formula, space group, case, functional, remark, result
rock-salt magnesium oxide, -, "Ti_Mg–Ga_Mg center, most stable geometry for each charge state", DD-r²SCAN, the pair may not be bound; not checked against measurements, "charge-state +2 relaxation volume, Fermi level pinned to the valence band edge 3.0 Å3; defect relaxation volume in charge state +2 at EF = E_CBM 23.8 Å3"
an O vacancy with added NH near the interface of SiO2 on the polar faces of 4H-SiC, -, "0.7 Å into the amorphous SiO2 from interface 2, the C face, (000-1), of 4H-SiC against SiO2", HSE06 hybrid DFT, one site in one model, total spin moment in charge state 0 0.00 μ_B
4H-silicon carbide, P63mc, "defect pair of a C self-interstitial and vanadium substituting for Si, 4H polytype, charge 0, spin 1/2, on the quasi-cubic site of Si, about Cs symmetry, nucleus: Si with 4 C at 1.84 to 1.90 Å, 3.13 Å from the atom with the most spin, mean of 2 alike", DD-PBE0 on HSE06 geometries, -, Voronoi spin population of the atom 0.003 electrons
pristine W(100), -, "one impact of a neutral 25 eV He atom, target at 0 K, bombarded at normal incidence, line of incidence 1.63 Å from W in the surface plane and 1.06 Å from W 1.5 Å beneath it, depth zero at the highest host atom, negative on the vacuum side", r²SCAN molecular dynamics, "the slab is thin for this impact; one trajectory, not a mean", depth coordinate of the projectile at time 12.2 fs 0.76 Å; depth coordinate of the projectile at time 14.7 fs 1.34 Å; depth coordinate of the projectile at time 26.1 fs 3.79 Å; depth coordinate of the projectile at time 56.6 fs 3.59 Å; depth coordinate of the projectile at time 114 fs 8.63 Å; depth coordinate of the projectile at time 215 fs 7.50 Å
tetragonal SrTiO3, I4/mcm, "Ni on Ti's site, charge -1, spin 1/2, about C1 symmetry, nucleus: Ti with 6 O at 1.89 to 2.04 Å, 3.89 Å from the atom with the most spin", HSE06 hybrid DFT, hardly checked against measurements for such a metal; some of the distortion may be the host's own, isotropic part of the ⁴⁷Ti hyperfine tensor -0.63 MHz; dipolar hyperfine constant T for ⁴⁷Ti (A∥ = a_iso + 2T) 0.16 MHz
nickel monosilicide, Pnma, "freestanding 1.11-nm-thick (001)-oriented thin film, 16 atomic layers, Si termination top and bottom, bulk-truncated d12(Si–Ni) = 0.59 Å, ordered Cl adatoms (5.9 nm⁻²) on the top face only, 300 K, I ∥ [100]", r2SCAN meta-GGA, not checked against measurements, Sharvin conductance per unit width 6.53 G₀/nm; area-normalized ballistic conductance 0.454 ×10¹⁵ S/m²; area-normalized ballistic conductance relative to bulk 0.701; conductivity normalised by its bulk value at the same constant τ 0.418; ballistic conductance ratio G/G_clean (same crystallographic direction) 1.00
ordered Hf0.5Zr0.5O2, Pc, "W_Hf–Ga_Hf center, polar orthorhombic phase, Hf and Zr in alternate (001) planes, charge -1, spin 1, about C1 symmetry, nucleus: Zr with 7 O at 2.08 to 2.29 Å, 3.38 Å from the atom with the most spin", PBEsol on HSE06 geometries, not checked against measurements, CQ(⁹¹Zr) 26.4 MHz
amorphous SiO_x (x = 1.75) in a supercell of composition Si40O70, -, "one He atom, at one cell's bottleneck, in a ring of 8 Si and 8 O atoms, centred 2.39 Å from the nearest atom of the undisturbed glass, closest contact He to O 2.48 Å", PBE0-D3(BJ) on r²SCAN+rVV10 geometries, not checked against measurements; the glass is a bond-switching model, energy barrier for permeation from the gas phase to the highest saddle point on the most favourable path through the glass 0.05 eV; energy barrier for diffusion along the easiest path through the glass (highest point minus lowest-energy site) 0.11 eV
gas-phase IrCl3 + AlH(CH3)2 ligand-exchange product complex before dissociation into IrHCl2 and Al(CH3)2Cl, -, multiplicity = 3, ωB97X-D3(BJ), -, entropy relative to the separated reactants at 298 K and 1 bar -189.3 J/(mol K); Ir–Al bond length (additional bond between the reactants) 2.53 Å; Ir-Al Mayer bond order (extra bond between the reactants) 0.28; Ir–C bond length (additional bond between the reactants) 2.15 Å; Ir-C Mayer bond order (extra bond between the reactants) 0.63; Cl–Al bond length (additional bond between the reactants) 2.19 Å
amorphous In-Ga-Zn oxide (In:Ga:Zn = 1:4:1), -, "Zn atom (bonded to 5 O; 3.36 Å from the defect) at interstitial H (charge +1; as a hydroxyl; nearest metals Ga at 2.4 Å, Zn at 2.5 Å, In at 2.6 Å, In at 2.8 Å and Zn at 3.4 Å)", HSE06 on r²SCAN geometries, such values missed their lab check; a learned potential made the glass, ⁶⁷Zn NMR quadrupolar coupling parameter C_Q 26.2 MHz
monoclinic hafnium oxide, -, "Ir_Hf center, charge -2, spin 1/2, about C1 symmetry, nucleus: Hf with 7 O at 2.04 to 2.21 Å, 3.56 Å from the atom with the most spin", r²SCAN on HSE06 geometries, this charge is never the stable one, Voronoi spin population of the atom 0.001 electrons
Hf0.5Zr0.5O2 (polar orthorhombic Pca2₁) doped with K on 6.25% of the cation sublattice and charge-balanced by vacancies on 4.69% of O sites, -, "at zero stress, single quasirandom Hf15Zr15K2O61 supercell without domain walls, tensor axes: 1 long axis, 3 along P (P = 0 in fluorite)", r2SCAN meta-GGA, not checked against measurements; a more distorted form of the stress-free polar phase is lower, stiffness matrix element C11 335 GPa; stiffness matrix element C22 325 GPa; stiffness matrix element C33 334 GPa; stiffness matrix element C23 113 GPa; stiffness matrix element C13 104 GPa; stiffness matrix element C12 127 GPa
"O-doped SiGe (F-43m, 7.3×10²⁰ cm⁻³, 3.12% of Ge sites substituted)", -, "ordered alloy, periodic array of neutral dopants, at the undoped r2SCAN lattice, site symmetry mm2, no spin-orbit coupling", TASK on r²SCAN geometries, not checked against measurements, Ec(L) − E_CBM in the undoped host 0.541 eV; doping-induced shift of the L valley relative to the conduction band edge 0.083 eV
polar orthorhombic (space group No. 29) Hf0.5Zr0.5O2 co-substituted with Al (3.12% of cation sites) and Sc (3.12% of cation sites) plus compensating O-site vacancies (1.56% of O sites), -, "no applied stress, Hf15Zr15AlScO63 quasirandom supercell (one configuration), homogeneous reversal via polar-spacer layer interchange", r²SCAN+rVV10, this method missed its lab check; another path to the same state is lower; real films switch at far lower fields, "intrinsic coercive field from the maximum slope of the switching path, forward 15.8 MV/cm; Ec (intrinsic, max. path slope, backward) 11.8 MV/cm"
"OH/H-terminated GaN(10-10) (OH on every top Ga, H on every top N) with 4.1 HCl nm⁻² adsorbed", -, A = 0.99 nm² per surface cell, r²SCAN+rVV10, "a rebuilt layer, which a real surface needn't reach", "mean Bader charge before the modification, lifted surface Ga bonded to 3 Cl of the added atoms 1.75 e; average Bader charge after modification on lifted surface Ga bonded to 3 added Cl 1.74 e"
Rh(EtCp)(CO)2 adsorbed on Rh(111) precovered with 7.6 CO per nm², -, 1.57 nm² cell, rev-vdW-DF2, -, "net adsorbate charge (Bader partitioning of the electron density) 0.33 e; work function change upon adsorption, ΔΦ -1.19 eV; highest harmonic vibrational frequency of the adsorbate 3187 cm⁻¹"
Si3H8* → SiH3SiH2* + SiH3* step on Si-terminated TaSi2(10-12) already holding 7.9 CH3* per nm², -, lateral cell area: 1.53 nm², rev-vdW-DF2, "this method missed its lab check on clean surfaces' barriers; the layer has a lower arrangement that the search missed; the surface itself rearranges; counts from the reactant's rearranged layer; the top may be too high, as its layer is in a higher form than the reactant's; any barrier to entering the layer is left out; further bonds break past the saddle", transition-state energy referenced to the vapour-phase reactant 0.65 eV
N2O adsorption complex on clean Cu(100), -, associative (non-dissociative) adsorption at 0.99 nm⁻², r²SCAN+rVV10, "at best metastable, as a reacted form is lower in r2SCAN+rVV10", shortest N(adsorbate)-Cu(surface) bond length 1.90 Å; shortest O(adsorbate)-Cu(surface) bond length 1.93 Å; maximum adsorption-induced N–O bond length change 0.143 Å; largest change in N-N bond length on adsorption 0.135 Å
bare monoclinic ZrO2(-111), -, "C atom (bonded to 2 H, C and Ga; C-C 1.53 Å, C-Ga 2.00 Å) of intact adsorbed GaEt3, coverage 0.75 per nm²", HSE06 ΔSCF on r²SCAN+rVV10 geometries, not checked against measurements, "ΔBE(C 1s) relative to C bonded to 2 H, C and Ga in gaseous GaEt3 -0.92 eV"
wet-etch step in which HF and H3O⁺ in water jointly break the Ge-O bond of the GeO2 cluster model Ge(OGeH3)2(OH)-OGeH3, -, "explicit solvation by 3 extra waters, 1 molar etchant in preassociated form, associative channel, distinct from the lowest channel identified", LC-ωPBE-D3(BJ)/SMD//B3LYP-D4, this method missed its lab check, Gibbs free energy barrier at 25 °C (largest rise from the reactants or any preceding minimum) 42.9 kJ/mol
elementary step HCOOH* → HCOO* + H* on CH2CHCH2-covered Mo(110) with 2.7 preadsorbed CH2CHCH2 per nm², -, lateral cell area: 1.12 nm², rev-vdW-DF2, this method missed its lab check on clean surfaces' barriers; further bonds break past the saddle, "forward activation barrier from the adsorbed reactant 0.38 eV; reverse activation energy relative to the separately adsorbed products 1.66 eV; transition-state energy relative to that on the clean surface, both referenced to the gas phase -0.04 eV"
α-cristobalite SiO2(101) slab bearing 4.9 single silanols (≡Si-OH) per square nanometer of surface, -, "band of the C-C stretch of CH2 bonded to two C (mixed with the rock of CH2 bonded to two C; wag of CH2 bonded to two C; the highest in wavenumber of 4 such; one mode per cell) at the reacting site after the step O-H* + Ir(EtCp)(cod) → O-Ir(cod)* + EtCpH (cod = 1,5-cyclooctadiene), A_cell = 1.6 nm²", GGA-PBEsol, "not checked against measurements; another conformer than in r2SCAN+rVV10; the product may have lower forms; rough, from few k-points", in-plane IR intensity per cell (x + y) 1.9 km/mol
aqueous reaction with reactants CH3C(O)OOH and Si(OH)3(SiF3) and products CH3COOH and Si(OH)3(OSiF3), -, "pure water as a continuum only, non-dissociated solutes at 1 mol/L", ωB97M-V/SMD//B3LYP-D4, checked against only a few measurements, ΔG of reaction (25 °C) -583.7 kJ/mol; electronic energy of reaction -592.0 kJ/mol
Mg on Ru's site in amorphous Ru50Zr50, -, mean over sites, r2SCAN meta-GGA, this method missed its lab check; a learned potential made the glass; some hops end in hardly any well; some hops differ from the host atom's; sites were chosen for an easy hop of the host's atom, "difference in vacancy-mediated diffusion activation energy from Ru self-diffusion, taken as barrier difference less vacancy binding energy -0.21 eV"